Calculated properties

Crystal	Method	Remark	Result
a 3-atom Fe cluster on Si(111), with one CH3 on each top Si atom	r2SCAN+rVV10	this method missed its lab check; reactions weren't searched for, so a lower one may exist	energy of the surface-bond-breaking configuration relative to the lowest-energy intact configuration 2.24 eV
single adsorbed platinum atom on (110)-oriented molybdenum strained 1.5% in biaxial tension	r2SCAN+rVV10	-	nearest Mo neighbor distance in the transition-state geometry of the most favorable hop 2.46 Å; h$_{TS}$ of the easiest hop (zero at the clean surface's outermost atom) 1.94 Å; q$_{Bader}$ at the saddle point of the easiest hop -0.80 e; adatom local spin magnetic moment, magnitude, by Hirshfeld analysis at the saddle of the minimum-barrier hop 0.00 μ_B